First-principles data

According to r²SCAN, BeB4C2N2 (P1) has a ΔEf of -0.61 eV/atom.